## titanium bismuth nitride Ti$_{3}$BiN (Cmcm, orthorhombic)
DFT (r2SCAN) results
volume: 16.0 Å³/atom

## KFe$_{2}$SbO$_{5}$ (P3, trigonal)
r2SCAN+U results
remark: the magnetic order is undecided
largest atomic moment: 4.01 μB
magnetisation: 0.42 T

## Heusler Co$_{2}$MnSi (Fm$\bar{3}$m, cubic)
DFT-PBE results
density: 7.49 g/cm³
energy above competing phases: -64 meV/atom
cohesive energy: 5.06 eV/atom
states at Fermi level: 0.32 per eV per atom

## CsNO2 (P3121)
hybrid DFT (HSE06) results
calculated least direct gap: 4.45 eV

## Y5Sb3 (P63/mcm)
DFT-PBE results
density: 6.07 g/cm³
energy above competing phases: -44 meV/atom
cohesive energy: 4.60 eV/atom
states at Fermi level: 0.90 per eV per atom

## Ag2PtBr4 (Cmce)
r2SCAN+rVV10 results
volume: 26.1 Å³/atom

## NaRuO3 (Pnma)
r2SCAN+rVV10 results
magnetic moment: 0.00 μB/atom

## Lu$_{3}$PdPt$_{2}$Sn$_{3}$ intermetallic (P$\bar{6}$2m, hexagonal)
DFT (r2SCAN) results
volume: 20.8 Å³/atom

## titanium vanadium fluoride TiVF$_{6}$ (P312, trigonal)
hybrid DFT (HSE06) results
magnetic moment: 0.38 μB/atom

## SiO$_{2}$N (R3, rhombohedral)
DFT (r2SCAN) results
energy above competing phases: 19 meV/atom

## LiAl(CN$_{2}$)$_{2}$ (Pnnm, orthorhombic)
DFT (r2SCAN) results
density: 2.41 g/cm³
energy above competing phases: 16 meV/atom
cohesive energy: 5.58 eV/atom

## sodium cadmium tin selenide Na$_{2}$CdSnSe$_{4}$ (I$\bar{4}$2m, tetragonal)
r2SCAN+rVV10 results
formation energy: -0.83 eV/atom